Computed values

* vapor-phase oxidative addition (OA) step RhCl(PF3)2 + Si2H6 → Rh(SiH3)2Cl(PF3)2: PW6B95-D3(BJ)//ωB97X-D3(BJ) (remark: the same calculation in ωB97M-V missed its lab check on activation energies) activation enthalpy at 298 K (from separated reactants, singlet path) -89.1 kJ/mol
* one W atom on free-standing monolayer 1T-TiS2 with two S vacancies, one in each face and as close as they can be, where it lands: r2SCAN+rVV10 (remark: this method missed its lab check) distance from the sheet's mid-plane 1.78 Å